DFT results

formula & space group & system & method & phonon frequency at which cumulative κ$_{lat}$ reaches 50% of the total [cm^-1] & phonon frequency at which cumulative κ$_{lat}$ reaches 90% of the total [cm^-1] \\
\hline
BiFe2ScO6 & R3 & at 600 K & r2SCAN+U & 45 & 225 \\